When the ZnTe(110) surface (thickness t = 4.3 Å) is calculated with DFT (PBEsol), the mean NN distance is 2.554 angstrom, the extent of the slab's atomic coordinates along the surface normal is 2.605 angstrom and the min. internuclear distance is 2.554 angstrom. When the antiferrodistortive TiSrO3(100) surface (thickness t = 11.1 Å) is calculated with DFT (PBE), the mean NN distance is 2.001 angstrom, the extent of the slab's atomic coordinates along the surface normal is 10.40 angstrom and the min. internuclear distance is 1.766 angstrom. When the Ti3WC4(11-20) surface (space group R-3m) (thickness t = 6.1 Å) is calculated with DFT (PBE), the mean NN distance is 2.036 angstrom, the extent of the slab's atomic coordinates along the surface normal is 4.677 angstrom and the min. internuclear distance is 2.000 angstrom. When the (11-20) surface of Au2AgSn (space group P-6m2) (6.3 Å film) is calculated with DFT (PBEsol), the mean NN distance is 2.738 angstrom, the extent of the slab's atomic coordinates along the surface normal is 4.431 angstrom and the min. internuclear distance is 2.710 angstrom.